Calculated properties

compound, system, theory, remark, result
splitting of the germanium model compound GeF3-GeH3 at the Ge-Ge bond by the HF2⁻ anion in water, "extra explicit waters: 3, etchant: 1 M, mechanism: associative", r2SCAN-D4/SMD//B3LYP-D4, "this method missed its lab check; B3LYP-D4 and ωB97M-V disagree, so the saddle may be misplaced; ωB97M-V's barriers for Ge and SiGe are far above those from measured etch rates", "effective activation Gibbs energy at 25 °C (maximum rise above the lowest preceding minimum, reactants included) 117.1 kJ mol⁻¹; log₁₀(k_TST/s⁻¹) per bond (25 °C, [etchant] = 1 M) -7.7"
trigonally bonded (sp²) a-BN, "one HCl molecule, static, min.-energy site, 1 cell, d(center–nearest atom) = 2.97 Å in pristine glass, min. contact d(H···N) = 2.17 Å", r2SCAN+rVV10, "the glass is a bond-switching model; for the intact gas, which may also react with the glass", rigid-host harmonic ω_max of the guest 2650 cm^-1; harmonic vibrational frequency of the guest's 2nd highest mode with the glass atoms frozen 450 cm^-1; rigid-host harmonic frequency ω of guest mode 3 (in descending order of frequency) 330 cm^-1; 4th highest harmonic vibrational wavenumber of the guest in the rigid glass 140 cm^-1; 5th highest harmonic vibrational wavenumber of the guest in the rigid glass 90 cm^-1; 6th highest harmonic vibrational wavenumber of the guest in the rigid glass 50 cm^-1
Ga vacancy near the interface of Al2O3 on GaN(0001), "GaN (000-1) N-face against Al2O3, interface 2, 1.6 Å into GaN, site bonded to 4 N", HSE06, one site in one model; the defect moves or rebonds away from this site; this method missed its lab check, "disproportionation energy U_eff for 2 D^q → D^(q+1) + D^(q−1), q = +2 0.84 eV; disproportionation energy U_eff for 2 D^q → D^(q+1) + D^(q−1), q = +1 -0.72 eV; disproportionation energy U_eff for 2 D^q → D^(q+1) + D^(q−1), q = 0 0.20 eV"
gas-phase reaction CH3N(CH3)CH2CHNCH3 → CH3N(CH3)CH2CHN + CH3, -, CCSD(T)//PBE0-D3(BJ), not checked against measurements, reaction enthalpy at 298 K 307.2 kJ mol⁻¹
pristine (0001) facet of α-phase Al2O3, "surface O atom (bonded to 4 Al; 0.1 Å below the adsorbate-free surface's top heavy atom) beside the adsorbed product of the step MoCl5 → MoCl4* + Cl*, surface coverage 0.73 nm⁻²", HSE06 ΔSCF on r2SCAN+rVV10 geometries, "its lab check passed, but had no case like this; the product may have lower forms", "O 1s binding energy (referenced to the vacuum level of the adsorbate-free surface, calibrated to one measured line) 536.44 eV; ΔBE(O 1s) vs. the substrate peak 1.21 eV"
gaseous BMe2, name: dimethylboron, ωB97M-V//ωB97X-D3(BJ), not checked against measurements, vertical ionization energy 7.14 eV; adiabatic electron affinity 0.06 eV; VDE (anion) 0.29 eV
pristine tetragonal SrTiO3(001) with SrO termination, "etch step SF4(g) → F (on 2 Sr) + F (on 3 Sr and 1 Ti) + SF2 (on 2 O and 2 Sr) (SF4 breaking its S-F bond), 1.21 nm² supercell", r2SCAN+rVV10, not checked against measurements; the path starts from an adduct; the saddle covers only a later part of the step; the saddle covers only part of the step, "transition-state energy relative to the final state, ETS − EFS 2.00 eV"
WCl5 on clean Rh(111), "coverage 1.01 × 10¹⁴ cm⁻², molecular state", r2SCAN+rVV10, "the clean slab may have lower forms; at best metastable, as a reacted form is lower in r2SCAN+rVV10", net Bader charge of the adsorbate -0.60 e; work function change upon adsorption 0.40 eV; unsigned net spin moment of the adsorbate by Hirshfeld population analysis 0.97 μB
the Σ41 (443)[1-10] symmetric tilt grain boundary in CsCl-type IrAl, -, r²SCAN, not checked against measurements; may depend on the cell's size, ideal work of separation 3.73 J/m^2
amorphous indium zinc oxide with an atomic In:Zn ratio of 1:5, "O atom (bonded to 1 In and 3 Zn; 3.78 Å from the defect) at an O vacancy holding two H (charge +2; as one H on metal and a hydroxyl; the missing O was bonded to 1 In and 3 Zn; nearest metals Zn at 1.9 Å, Zn at 2.2 Å, In at 2.3 Å, Zn at 2.8 Å and Zn at 3.1 Å)", HSE06 on r2SCAN geometries, such values missed their lab check; a learned potential made the glass, ¹⁷O quadrupole coupling C_Q (eQV_zz/h) -2.80 MHz
gas-phase dissociative electron attachment e⁻ + GaMe2(OMe) → GaMe(OMe)⁻ + CH3, -, B2GP-PLYP-D3(BJ)//ωB97X-D3(BJ), not checked against measurements, thermochemical threshold at 0 K 1.74 eV
amorphous gallium zinc oxide with an atomic Ga:Zn ratio of 5:1, "Ga atom (bonded to 5 O at 1.90 to 2.00 Å), defect-free quenched configuration #1", LAK on r2SCAN geometries, "such values missed their lab check; a learned potential made the glass; the sign means little, as η is near 1", ⁷¹Ga quadrupole coupling C_Q (eQV_zz/h) -15.7 MHz
gas-phase reaction MoO2I2 + HCl → MoO2ClI + HI, -, PBE0-D3(BJ)//ωB97X-D3(BJ), the same calculation in ωB97M-V missed its lab check on activation energies, activation enthalpy at 298 K relative to the separated reactants on the singlet surface 47.9 kJ mol⁻¹
hydroxylated α-cristobalite SiO2(101) with 4.9 single silanols per nm², "reaction O-BCl2* + H2O → O-BCl(OH)* + HCl (co-reactant's ligand exchange; following O-H* + BCl3 → O-BCl2* + HCl; the grafted B is bonded to one O of the surface), 1.63 nm² supercell", r2SCAN+rVV10, -, "ZPE(TS) − ZPE(adsorbed state) -0.10 eV; ΔE_ZPE of the TS with respect to the separated reactants 0.05 eV; zero-point energy correction to the adsorption energy before reaction 0.14 eV; change in the reaction energy on including ZPE, for separated reactants going to separated products -0.01 eV"
homogeneous gas reaction RuOF4 + H2 → RuH(OH)F4 (addition route), -, transition-state theory with Eckart tunneling on ωB97M-V//ωB97X-D3(BJ), "not checked against measurements; spin-contaminated; needs a change of spin, so may be far slower; may be far slower at low pressure; a path in another spin may be far faster", "log10 P_rxn (per collision, singlet channel, T = 100 °C, high-pressure limit) -31.9; log10 P_rxn (per collision, singlet channel, T = 200 °C, high-pressure limit) -26.2; log10 P_rxn (per collision, singlet channel, T = 300 °C, high-pressure limit) -22.3; log10 P_rxn (per collision, singlet channel, T = 400 °C, high-pressure limit) -19.4"
amorphous InGaZnO_x (In/Ga/Zn molar ratio 1/2/1), "Zn atom (bonded to 4 O at 1.90 to 2.08 Å), defect-free quenched configuration #1", HSE06 on r2SCAN geometries, such values missed their lab check; a learned potential made the glass, zinc-67 quadrupolar coupling C_Q -22.5 MHz